rev-vdW-DF2 run on decomposition of SiH4* into SiH3* and H* over Si-terminated C54 TiSi2(111) with CH3 preadsorbed at 10.3 × 10¹⁴ cm⁻², 1.36 nm² cell (remark: this method missed its lab check on clean surfaces' barriers; the layer has a lower arrangement that the search missed; the surface itself rearranges; may include a further rebuilding of the surface) finished: Ea,app (from the gas-phase reactant) = 0.64 eV
r2SCAN+rVV10//rev-vdW-DF2 run on N2O(a) → N2(a) + O(a) on the Mo(110) surface with a preadsorbed chlorine density of 8.9 atoms/nm², 1.12 nm² cell (remark: the same calculation in rev-vdW-DF2 missed its lab check on clean surfaces' barriers; the barrier may be far too high, as the path may not begin at the reactant's lowest pose; the layer rearranges into a higher form than its reference, and a lower one may exist) finished: Ea,app (from the gas-phase reactant) = -0.79 eV
optB88-vdW//rev-vdW-DF2 run on reaction HCOOH* → HCO* + OH* on Rh(211) precovered with 1.7 hfac per nm², 1.78 nm² cell, hfac: hexafluoroacetylacetonate (remark: the same calculation in rev-vdW-DF2 missed its lab check on clean surfaces' barriers; the layer has a lower arrangement that the search missed; the search may have missed a lower arrangement of the layer; any barrier to entering the layer is left out) finished: Ea,app (from the gas-phase reactant) = -0.43 eV
RPBE//rev-vdW-DF2 run on reaction Al(CH3)2Cl* → Al(CH3)Cl* + CH3* on Al-terminated θ-CuAl2(001) precovered with 3.8 (Cp) per nm², 1.83 nm² cell (remark: the barrier may be far too high, as the path may not begin at the reactant's lowest pose; the layer rearranges into a higher form than its reference, and a lower one may exist; the search may have missed a lower arrangement of the layer) finished: Ea,app (from the gas-phase reactant) = 2.30 eV
r2SCAN+rVV10//rev-vdW-DF2 run on the reaction CH3CH(CH3)OH* → CH3CH(CH2)OH* + H* on Ru(0001) precovered with 0.6 cymene per nm², 1.59 nm² cell, cymene: p-cymene (remark: the same calculation in rev-vdW-DF2 missed its lab check on clean surfaces' barriers; any barrier to entering the layer is left out) finished: Ea,app (from the gas-phase reactant) = -0.36 eV
RPBE//rev-vdW-DF2 run on the reaction Ir(acac)(CO)2* → Ir(CO)2* + acac* on Ir(211) precovered with 1.6 acac per nm², 1.82 nm² cell, acac: acetylacetonate (remark: the layer has a lower arrangement that the search missed; the barrier may be too high, as the path starts above the reactants' lowest state; the layer rearranges into a higher form than its reference, and a lower one may exist; the search may have missed a lower arrangement of the layer) finished: Ea,app (from the gas-phase reactant) = 0.08 eV, ΔΔE_TS (covered − clean, each vs. gas phase) = 2.13 eV
optB88-vdW//rev-vdW-DF2 run on SiH3N(CH3)2* → N(CH3)2* + SiH3* on tetragonal MoSi2(112) (Si-terminated) with 1.8 C6H6/nm² preadsorbed, 1.65 nm² cell (remark: the same calculation in rev-vdW-DF2 missed its lab check on clean surfaces' barriers; the barrier may be too high, as the path starts above the reactants' lowest state; the surface itself rearranges; any barrier to entering the layer is left out) finished: Ea,app (from the gas-phase reactant) = 0.29 eV